DFT results

ordered Ga0.5Al0.5As [R3m]
functional: r2SCAN+rVV10
remark: without LO-TO splitting
highest zone-center phonon: 382 cm-1

wollastonite (CaSiO3) [P-1]
functional: DFT (r2SCAN)
remark: without LO-TO splitting
highest zone-center phonon: 1070 cm-1